First-principles data

Formula, Symmetry, Case, Theory, Remark, Result
m-HfO2(001) on a-SiO2, -, O atom (bonded to 1 Si at 1.64 Å and 2 Hf at 2.00 to 2.35 Å; 3.4 Å from the defect's centre; at the interface) at an O vacancy (charge 0; 0.2 Å into the monoclinic HfO2 from the interface) in a stack, HSE06 ΔSCF, atoms' shifts narrowly missed their lab check; one small model of the interface, core-level O 1s binding-energy shift (relative to the mean line inside the monoclinic HfO2 without the defect) 0.40 eV
amorphous oxide with a metal composition of In:Ga:Zn = 2:1:2, -, "O atom (of a hydroxyl; neighbours Zn at 1.92 Å (which has 4 O), In at 2.18 Å (5 O); H at 0.990 Å; 0.99 Å from the defect) at interstitial H (charge +1; as a hydroxyl; nearest metals Zn at 2.4 Å, In at 2.5 Å, Ga at 2.5 Å, Ga at 2.5 Å and Zn at 2.6 Å)", LAK ΔSCF on r²SCAN geometries, "a learned potential made the glass; without the cell's charged background, about 0.2 eV higher per unit of positive charge", core-level O 1s binding-energy shift (relative to its element's mean in the defect-free film) 1.71 eV
alpha-quartz O2Si, P3_221, "P_Si–S_O pair, charge +1, atom: O with 1 P at 1.53 Å and 1 Si at 1.69 Å, 1.5 Å from the defect", PBEsol ΔSCF on r²SCAN geometries, such values missed their lab check, core-level O 1s binding-energy shift (relative to the perfect crystal) 2.19 eV
a-SiO2 on a-InGaZnO4 (model 2), -, O atom (bonded to 2 Si at 1.60 to 1.62 Å with an angle of 159°; 2.1 Å from the defect's centre; 2.5 Å into the amorphous SiO2 from the interface) at an O vacancy (charge 0; 0.4 Å into the amorphous SiO2 from the interface) in a stack, HSE06 ΔSCF, atoms' shifts narrowly missed their lab check; one small model of the interface; includes a wider rearrangement of the stack, core-level O 1s binding-energy shift (relative to the same atom without the defect) -0.76 eV
a-InGaZnO4 (cooling rate 270 K/ps), -, "O atom (of a hydroxyl; neighbours In at 2.14 Å (which has 6 O), In at 2.45 Å (6 O); H at 0.970 Å; 0.97 Å from the defect) at interstitial H (charge -1; as a hydroxyl; nearest metals Zn at 2.5 Å, In at 2.7 Å, Ga at 2.9 Å, In at 3.0 Å and In at 3.0 Å)", r²SCAN ΔSCF, "a learned potential made the glass; it may ionize in a larger cell; metals trap two of the electrons, and in HSE06 such forms are almost never as stable as charge +1; without the cell's charged background, about 0.2 eV higher per unit of positive charge", core-level O 1s binding-energy shift (relative to its element's mean in the defect-free film) 0.49 eV
a-Al2O3-coated a-InGaZn4O7, -, "O atom (bonded to 1 Ga at 1.88 Å, 2 Zn at 1.99 to 2.13 Å and 1 Al at 2.04 Å; 2.9 Å from the defect's centre; 2.1 Å into the amorphous InGaZn4O7 from the interface) at N on O's site with added H (charge 0; 1.7 Å into the amorphous InGaZn4O7 from the interface) in a stack", r²SCAN ΔSCF on HSE06 geometries, atoms' shifts narrowly missed their lab check; one small model of the interface; a lower structure may be missing, core-level O 1s binding-energy shift (relative to the same atom without the defect) -0.15 eV
a-InZnO (In:Zn = 1:1), -, "O atom (of a hydroxyl; neighbours Zn at 1.96 Å (which has 4 O), Zn at 2.03 Å (5 O), Zn at 2.04 Å (4 O); H at 1.031 Å; 1.03 Å from the defect) at interstitial H (charge -1; as a hydroxyl; nearest metals Zn at 2.5 Å, Zn at 2.6 Å, Zn at 2.7 Å, In at 2.8 Å and Zn at 3.0 Å)", LAK ΔSCF on r²SCAN geometries, "a learned potential made the glass; it may ionize in a larger cell; metals trap two of the electrons, and in HSE06 such forms are almost never as stable as charge +1; includes a lasting rearrangement of the glass; without the cell's charged background, about 0.2 eV higher per unit of positive charge", core-level O 1s binding-energy shift (relative to its element's mean in the defect-free film) 0.96 eV
HfO2/SiO2 (IL)/Si(001), -, O atom (bonded to 2 Si at 1.64 to 1.68 Å with an angle of 126°; 2.7 Å from the defect's centre; 1.8 Å into the amorphous SiO2 from the SiO2/HfO2 interface nearest the channel's lower face) at an O vacancy (charge 0; 1.3 Å into the amorphous SiO2 from the Si/SiO2 interface at the channel's lower face) in a stack, r²SCAN ΔSCF on HSE06 geometries, atoms' shifts narrowly missed their lab check; one small model of the interface, core-level O 1s binding-energy shift (relative to the mean line inside the amorphous SiO2 on the channel's upper face without the defect) -0.15 eV
(2×1)-reconstructed Si(100) surface with each dimer atom capped by one H, -, "O atom (in C5H13AlO; bonded to C and Al, and to Si of the surface) of reacted AlMe2(OiPr) (inserted into a surface Si-Si bond), coverage 0.85 × 10¹⁴ cm⁻²", HSE06 ΔSCF on r²SCAN+rVV10 geometries, not checked against measurements; other products may be lower, core-level O 1s binding-energy shift (relative to O bonded to C and Al in gaseous AlMe2(OiPr)) 0.86 eV
0.5 ML O(3-fold hollow)/Mo(110)-(2×1), -, "O atom (bonded to C) of intact adsorbed CO, coverage 0.89 × 10¹⁴ cm⁻²", PBEsol ΔSCF on r²SCAN+rVV10 geometries, not checked against measurements, "core-level O 1s binding-energy shift (relative to O bonded to C in gaseous CO, after adding the adsorbate-free surface's work function) -6.16 eV"
orthorhombic Hf0.5Zr0.5O2 capacitor with TiN(111) electrodes and an excess of 5.6 oxygen atoms per nm², -, O atom (bonded to 3 Ti at 2.19 to 2.21 Å and 2 Zr at 2.32 to 2.39 Å; 3.0 Å from the defect's centre; 1.4 Å outside the electrode's outer plane that the polarization points away from) at C on O's site (1.4 Å outside the electrode's outer plane that the polarization points away from) in a stack, PBEsol ΔSCF on r²SCAN geometries, atoms' shifts narrowly missed their lab check; one small model of the interface; the oxide has a head-to-head domain wall, core-level O 1s binding-energy shift (relative to the same atom without the defect) -0.17 eV; initial-state part of the O 1s shift (relative to the same atom without the defect) -0.11 eV; final-state (screening) part of the O 1s shift (relative to the same atom without the defect) -0.06 eV
amorphous SiO2 on rutile SnO2(101), -, O atom (bonded to 3 Sn at 1.98 to 2.05 Å; 0.9 Å into the rutile SnO2 from the interface) in a stack, r²SCAN ΔSCF on HSE06 geometries, atoms' shifts narrowly missed their lab check; one small model of the interface, core-level O 1s binding-energy shift (relative to the mean line inside the rutile SnO2) -0.09 eV
bare Cu(111) slab, -, "O atom (in Cl3MoO; bonded to Mo, and to Cu of the surface) of reacted MoOCl4 (split into Cl3MoO (on Cu) and Cl (on Cu)), coverage 1.14 × 10¹⁴ cm⁻²", r²SCAN ΔSCF on r²SCAN+rVV10 geometries, not checked against measurements; other products may be lower, "core-level O 1s binding-energy shift (relative to O bonded to Mo in gaseous MoOCl4, after adding the adsorbate-free surface's work function) -3.66 eV; initial-state part of the O 1s shift (relative to O bonded to Mo in gaseous MoOCl4, after adding the adsorbate-free surface's work function) -1.11 eV; final-state (screening) part of the O 1s shift (relative to O bonded to Mo in gaseous MoOCl4, after adding the adsorbate-free surface's work function) -2.55 eV"
a-ZrO2-coated a-Al2O3, -, O atom (bonded to 3 Al at 1.80 to 1.94 Å; 2.4 Å from the defect's centre; 2.7 Å into the amorphous Al2O3 from the interface) at an O vacancy (charge 0; 3.1 Å into the amorphous Al2O3 from the interface) in a stack, PBEsol ΔSCF on HSE06 geometries, atoms' shifts narrowly missed their lab check; one small model of the interface; includes a wider rearrangement of the stack, core-level O 1s binding-energy shift (relative to the same atom without the defect) -0.09 eV; initial-state part of the O 1s shift (relative to the same atom without the defect) 0.16 eV; final-state (screening) part of the O 1s shift (relative to the same atom without the defect) -0.25 eV
bare (110) face of RuAl, -, "O atom (in C6H15O3Si; bonded to C and Si) of reacted Si(OEt)4 (split into C6H15O3Si (on Al and Ru) and C2H5O (on Al and Ru)), coverage 1.00 × 10¹⁴ cm⁻²", PBEsol ΔSCF on r²SCAN+rVV10 geometries, not checked against measurements; other products may be lower; the hole is probably overscreened in this small cell, "core-level O 1s binding-energy shift (relative to O bonded to C and Si in gaseous Si(OEt)4, after adding the adsorbate-free surface's work function) -0.70 eV"
a-Al2O3-coated a-InGaZnO4, -, O atom (bonded to 3 Al at 1.75 to 2.02 Å; 2.8 Å from the defect's centre; 3.1 Å into the amorphous Al2O3 from the interface) at an O vacancy (charge 0; 2.0 Å into the amorphous Al2O3 from the interface) in a stack, PBEsol ΔSCF on HSE06 geometries, atoms' shifts narrowly missed their lab check; one small model of the interface; includes a wider rearrangement of the stack; not converged with the cell's size, core-level O 1s binding-energy shift (relative to the same atom without the defect) 0.21 eV; initial-state part of the O 1s shift (relative to the same atom without the defect) 0.48 eV
amorphous oxide with a metal composition of In:Ga:Zn = 1:2:1, -, "O atom (neighbours Ga at 1.85 Å (which has 4 O), Zn at 1.95 Å (4 O), In at 2.09 Å (4 O); 3.35 Å from the defect) at an O vacancy (charge 0; the missing O was bonded to 1 In, 2 Ga and 1 Zn; nearest metals Ga at 1.6 Å, In at 1.6 Å, Zn at 1.9 Å, Ga at 3.2 Å and Ga at 3.2 Å)", HSE06 ΔSCF on r²SCAN geometries, not checked against measurements; a learned potential made the glass; includes a lasting rearrangement of the glass, core-level O 1s binding-energy shift (relative to its element's mean in the defect-free film) -0.64 eV
In2O3 (amorphous), -, "O atom (of a hydroxyl; neighbours In at 2.20 Å (which has 6 O), In at 2.21 Å (5 O), In at 2.36 Å (5 O); H at 0.989 Å; 0.99 Å from the defect) at interstitial H (charge -1; as a hydroxyl; nearest metals In at 2.2 Å, In at 2.4 Å, In at 2.5 Å, In at 3.0 Å and In at 3.4 Å)", HSE06 ΔSCF on r²SCAN geometries, "a learned potential made the glass; it may ionize in a larger cell; metals trap two of the electrons, and in HSE06 such forms are almost never as stable as charge +1; without the cell's charged background, about 0.2 eV higher per unit of positive charge", core-level O 1s binding-energy shift (relative to its element's mean in the defect-free film) 1.23 eV
amorphous oxide with a metal composition of In:Ga:Zn = 1:1:2, -, "O atom (of a hydroxyl; neighbours Ga at 1.97 Å (which has 5 O), Zn at 2.10 Å (4 O), Zn at 2.21 Å (4 O); H at 0.971 Å; 0.97 Å from the defect) at interstitial H (charge +1; as a hydroxyl; nearest metals Ga at 2.3 Å, Zn at 2.4 Å, Zn at 2.5 Å, Zn at 2.6 Å and In at 3.1 Å)", HSE06 ΔSCF on r²SCAN geometries, "a learned potential made the glass; without the cell's charged background, about 0.2 eV higher per unit of positive charge", core-level O 1s binding-energy shift (relative to its element's mean in the defect-free film) 2.16 eV
Si(001)–HfO2 interface, -, O atom (bonded to 3 Hf at 1.99 to 2.32 Å; 3.3 Å from the defect's centre; 3.0 Å into the amorphous HfO2 from the interface) at an O vacancy (charge +2; 4.2 Å into the amorphous HfO2 from the interface) in a stack, HSE06 ΔSCF, atoms' shifts narrowly missed their lab check; one small model of the interface; includes a wider rearrangement of the stack; atoms move off their sites; the defect has rebonded away from its first site; not converged with the cell's size, core-level O 1s binding-energy shift (relative to the same atom without the defect) 1.19 eV
a-HfO2-coated a-InGa3Zn2O8, -, O atom (bonded to 2 Ga at 1.86 to 1.98 Å and 1 In at 2.22 Å; 2.5 Å from the defect's centre; 2.4 Å into the amorphous InGa3Zn2O8 from the interface) at an O vacancy (charge +2; 2.5 Å into the amorphous InGa3Zn2O8 from the interface) in a stack, r²SCAN ΔSCF on HSE06 geometries, atoms' shifts narrowly missed their lab check; one small model of the interface; includes a wider rearrangement of the stack, core-level O 1s binding-energy shift (relative to the mean line inside the amorphous InGa3Zn2O8 without the defect) 0.06 eV
amorphous Al2O3 with 7.2 OH groups/nm², -, "O atom (bonded to H and C; donating an H bond to O) of intact adsorbed acetic acid, coverage 0.90 × 10¹⁴ cm⁻²", r²SCAN ΔSCF on r²SCAN+rVV10 geometries, "not checked against measurements; one small patch, and a learned potential made the glass; the surface is metastable, as it has a lower form", core-level O 1s binding-energy shift (relative to O bonded to H and C in gaseous AcOH) -1.01 eV; initial-state part of the O 1s shift (relative to O bonded to H and C in gaseous AcOH) 0.35 eV; final-state (screening) part of the O 1s shift (relative to O bonded to H and C in gaseous AcOH) -1.36 eV
SiO2 on Si(111), -, O atom (bonded to 2 Si at 1.64 to 1.67 Å with an angle of 139°; 0.6 Å into the amorphous SiO2 from the interface) in a stack, PBEsol ΔSCF on HSE06 geometries, atoms' shifts narrowly missed their lab check; one small model of the interface, core-level O 1s binding-energy shift (relative to the mean line inside the amorphous SiO2) -1.10 eV; initial-state part of the O 1s shift (relative to the mean line inside the amorphous SiO2) 0.16 eV; final-state (screening) part of the O 1s shift (relative to the mean line inside the amorphous SiO2) -1.26 eV
amorphous oxide with a metal composition of In:Ga:Zn = 1:3:2, -, "O atom (neighbours Ga at 1.91 Å (which has 4 O), Ga at 1.95 Å (4 O), Zn at 2.01 Å (4 O), In at 2.29 Å (5 O); 2.62 Å from the defect) at an O vacancy (charge 0; the missing O was bonded to 2 In, 1 Ga and 1 Zn; nearest metals In at 1.4 Å, Ga at 1.6 Å, In at 2.5 Å, Zn at 2.6 Å and Ga at 3.7 Å)", r²SCAN ΔSCF, not checked against measurements; a learned potential made the glass, core-level O 1s binding-energy shift (relative to its element's mean in the defect-free film) 0.90 eV
a-InZnO (In:Zn = 1:3), -, "O atom (neighbours Zn at 1.90 Å (which has 4 O), Zn at 1.92 Å (4 O), Zn at 2.01 Å (4 O), In at 2.36 Å (6 O); H at 2.27 Å; 2.27 Å from the defect) at interstitial H (charge -1; as H on metal; nearest metals Zn at 1.6 Å, Zn at 1.7 Å, In at 2.7 Å, Zn at 2.7 Å and In at 2.8 Å)", LAK ΔSCF on r²SCAN geometries, "not checked against measurements; a learned potential made the glass; usually not the lowest form at this charge; without the cell's charged background, about 0.2 eV higher per unit of positive charge", core-level O 1s binding-energy shift (relative to its element's mean in the defect-free film) -0.24 eV
β-Ga2O3, C2/m, "O_i defect, charge 0, on the O site with 3 Ga at 1.84 to 1.94 Å, atom: O with 3 Ga at 1.84 to 1.92 Å, 2.5 Å from the defect", r²SCAN ΔSCF, such values missed their lab check, core-level O 1s binding-energy shift (relative to the same site in the perfect crystal) -0.26 eV; core-level O 1s binding-energy shift (relative to the mean over O's sites in the perfect crystal) -0.48 eV; initial-state part of the O 1s shift (relative to the same site in the perfect crystal) -0.30 eV; final-state (screening) part of the O 1s shift (relative to the same site in the perfect crystal) 0.04 eV
a-HfO2-coated a-In3GaZn2O8, -, O atom (bonded to 3 Hf at 2.08 to 2.17 Å; 0.8 Å into the amorphous HfO2 from the interface) in a stack, PBEsol ΔSCF on HSE06 geometries, atoms' shifts narrowly missed their lab check; one small model of the interface; includes this model's interface dipole, core-level O 1s binding-energy shift (relative to the mean line inside the amorphous In3GaZn2O8) -0.05 eV; initial-state part of the O 1s shift (relative to the mean line inside the amorphous In3GaZn2O8) -0.18 eV; final-state (screening) part of the O 1s shift (relative to the mean line inside the amorphous In3GaZn2O8) 0.13 eV
Ge(001)–GeO2 interface, -, O atom (bonded to 1 H at 0.96 Å and 1 Ge at 1.74 Å with an angle of 116°; 4.9 Å into the amorphous GeO2 from the interface) in a stack, r²SCAN ΔSCF on HSE06 geometries, atoms' shifts narrowly missed their lab check; one small model of the interface, core-level O 1s binding-energy shift (relative to the mean line inside the amorphous GeO2) 0.54 eV
"bare CoSi2(111), ending in a Si-Co-Si trilayer", -, "O atom (bonded to C, and to Si of the surface; one of 2 alike) of intact adsorbed CO2, coverage 0.91 per nm²", RPBE ΔSCF on r²SCAN+rVV10 geometries, not checked against measurements, "core-level O 1s binding-energy shift (relative to O bonded to C in gaseous CO2, after adding the adsorbate-free surface's work function) -4.60 eV"
a-GaZnO (Ga:Zn = 1:2), -, "O atom (of a hydroxyl; neighbours Ga at 1.88 Å (which has 4 O), Zn at 1.99 Å (4 O); H at 0.989 Å; 0.99 Å from the defect) at interstitial H (charge +1; as a hydroxyl; nearest metals Ga at 2.4 Å, Zn at 2.4 Å, Zn at 2.4 Å, Zn at 2.7 Å and Zn at 2.9 Å)", r²SCAN ΔSCF, "a learned potential made the glass; includes a lasting rearrangement of the glass; without the cell's charged background, about 0.2 eV higher per unit of positive charge", core-level O 1s binding-energy shift (relative to its element's mean in the defect-free film) 1.12 eV
SiO2 on 4H-SiC(11-20), -, O atom (bonded to 1 C at 1.37 Å and 1 Si at 1.66 Å with an angle of 114°; bonded to the added C; 2.8 Å into the amorphous SiO2 from the interface) at interstitial C (charge +2; 3.9 Å into the amorphous SiO2 from the interface) in a stack, PBEsol ΔSCF on HSE06 geometries, atoms' shifts narrowly missed their lab check; one small model of the interface; includes a wider rearrangement of the stack; not converged with the cell's size, core-level O 1s binding-energy shift (relative to the mean line inside the amorphous SiO2 without the defect) 0.80 eV; initial-state part of the O 1s shift (relative to the mean line inside the amorphous SiO2 without the defect) 1.27 eV; final-state (screening) part of the O 1s shift (relative to the mean line inside the amorphous SiO2 without the defect) -0.47 eV
monoclinic HfO2, P2_1/c, "Si_Hf–H_i pair, charge -1, atom: O with 1 Si at 1.63 Å and 2 Hf at 2.10 to 2.20 Å, 1.6 Å from the defect", HSE06 ΔSCF on r²SCAN geometries, such values missed their lab check, core-level O 1s binding-energy shift (relative to the same site in the perfect crystal) 0.95 eV; core-level O 1s binding-energy shift (relative to the mean over O's sites in the perfect crystal) 0.69 eV